First-principles data

crystal & space group & system & method & remark & result & experiment \\
\hline
PrAlSe$_{2}$ & Pm & using the PrGaSe$_{2}$ cell parameters & DFT-PBEsol & - & largest spin moment on one atom 1.953 μB & - \\
Cr$_{6}$PdPtN$_{2}$ & Fm$\bar{3}$m & +6.75% [001]/[110] shear strain & SevenNet-l3i5 (machine-learned potential) & - & lowest optical phonon at the zone centre (negative if imaginary) -133.8 cm⁻¹ & - \\
La$_{4}$Se$_{3}$SAt$_{4}$ & Cm & - & HSE06+D3(BJ) & - & volume 36.1 Å³ per atom & - \\
Fr$_{2}$MgH$_{4}$ & I4/mmm & - & DFT-PBEsol & - & elastic Debye temperature 186.5 K & - \\
TiNbMoGa & P4mm & - & DFT-PBEsol & - & elastic Debye temperature 416.0 K & - \\
scandium oxyorthosilicate & Cmc2$_{1}$ & - & MACE-MPA-0 (machine-learned potential) & - & lowest optical phonon at the zone centre (negative if imaginary) 96.80 cm⁻¹ & - \\
ScAl$_{2}$N$_{3}$ & I$\bar{4}$m2 & - & DFT-PBEsol & doubtful & hole mass (harmonic mean over directions) 1.766 m_e & - \\
YSc$_{2}$Au$_{3}$ & P4/mmm & - & PET-OMat-S (machine-learned potential) & - & volume 20.9 Å³ per atom & - \\
RbIO3 & Pmn21 & - & DSH & - & onset of strong absorption (10 per μm) 4.977 eV; reflectance at 589 nm 10.45 %; refractive index at 589 nm 1.955; extinction coefficient at 589 nm 0.000; refractive index at 193 nm 2.155; extinction coefficient at 193 nm 0.843 & - \\
Mn2IrSn & F-43m & - & RPA@PBEsol & not the ground state; doubtful: it includes the strain energy of another functional's geometry & formation energy -0.16 eV per atom & - \\
β-gallium oxide & - & +2% biaxial strain parallel to (001), zero out-of-plane strain & r2SCAN+D3(BJ)-ATM & - & mean electronic relative permittivity 3.843; long-wavelength refractive index (mean over directions) 1.960 & unstrained Ga2O3 (C2/m): refractive index 1.93; unstrained Ga2O3 (β, C2/m): electronic permittivity 3.57 \\
PdAl$_{2}$ & Fm$\bar{3}$m & +6.75% [110]/[001] shear strain & DFT-HSE06 & - & density of states within about 0.2 eV of the Fermi level 0.326 states/eV per atom; mean Fermi velocity 12.22 10⁵ m/s; energy relative to the unstrained cell 11.37 meV/atom; shear stress 3.044 GPa & - \\
Sc2NbVSi2 & P-4m2 & - & r2SCAN+D3(BJ) & - & density of states within about 0.4 eV of the Fermi level 0.598 states/eV per atom; spin polarisation near the Fermi level 8.25 %; energy of mixing from ScNbSi and ScVSi in the P4/nmm structure -3.365 meV/atom & - \\
Be$_{2}$CuInS$_{4}$ & I$\bar{4}$2m & - & M06-SX & - & calculated band gap 3.19 eV & - \\
ZnGa4P4S & R3m & - & DFT-r2SCAN & - & lowest optical phonon at the zone centre (negative if imaginary) 57.56 cm⁻¹; mean lattice thermal conductivity at 300 K 34.56 W/(m K); lattice thermal conductivity across the c axis at 300 K 36.91 W/(m K); mean lattice thermal conductivity at 300 K with a single isotope of each element 36.50 W/(m K) & - \\
In$_{2}$AlGaN$_{3}$P & Cm & - & DFT-r2SCAN & - & lowest optical phonon at the zone centre (negative if imaginary) 66.97 cm⁻¹ & - \\